Crystal; Case; Functional; Oxygen-17 quadrupole coupling constant (QCC) [MHz]; Spin density integrated over the atom's Voronoi cell [electrons]
baddeleyite (ZrO2); tantalum-lanthanum pair (Ta_Zr–La_Zr), charge -1, spin 1/2, about C1 symmetry, nucleus: O with 1 Zr at 2.02 Å, 1 Ta at 2.03 Å and 1 La at 2.41 Å, 2.03 Å from the atom with the most spin; r2SCAN on HSE06 geometries; -1.81; 0.030